At the r²SCAN level, NaSr2Se (space group P4/nmm) shows a cell volume per atom of 39 Å^3/atom.
At the r²SCAN+rVV10 level, monoclinic Ni5MgAs4 (space group C2/m, no. 12) shows a cell volume per atom of 14 Å^3/atom.
At the r²SCAN+rVV10 level, SiAsS (space group P-1) shows a cell volume per atom of 23 Å^3/atom.
According to r²SCAN, rhombohedral B3O3N (space group R32, no. 155) has a cell volume per atom of 10 Å^3/atom.